Calculated properties

We ran DD-PBE0 on an interstitial O2 molecule in amorphous In-Ga-Zn oxide (In:Ga:Zn = 3:1:1) (Fermi level at the conduction band minimum, against O2 gas) (remark: a learned potential made the glass; not checked against measurements, and a related check on crystals missed; without dispersion) and found that its std. dev. of E_form over sites bordering voids at charge 0 is 0.30 eV, its std. dev. of E_form over sites bordering voids at charge -1 is 0.35 eV and its std. dev. of E_form over sites bordering voids at charge -2 is 0.32 eV.

When one extra H2O molecule (intact or dissociated into two OH groups) in amorphous In-Ga-Zn-O (In:Ga:Zn = 1:1:2) (Fermi level at the conduction band minimum, against water vapour) is calculated with r²SCAN (remark: a learned potential made the glass; not checked against measurements, and a related check on crystals missed; without dispersion), the standard deviation over sites beside voids of the formation energy (charge 0, as two hydroxyls) is 0.31 eV and the standard deviation over sites beside voids of the formation energy (charge 0, as a whole molecule) is 0.31 eV.

When an interstitial H2 molecule in amorphous In-Zn oxide (In:Zn = 1:1) (Fermi level at the conduction band minimum, against H2 gas) is calculated with HSE (remark: a learned potential made the glass; not checked against measurements), the site-to-site scatter (one standard deviation) of formation energies beside voids, with H2 remaining whole in charge state 0 is 0.10 eV.

When interstitial N2 in amorphous In-Zn-O (In:Zn = 5:1) (E_F = E_C, N2 gas reference) is calculated with DD-PBE0 (remark: a learned potential made the glass; not checked against measurements; without dispersion), the std. dev. of E_form over sites bordering voids at charge 0 is 0.38 eV.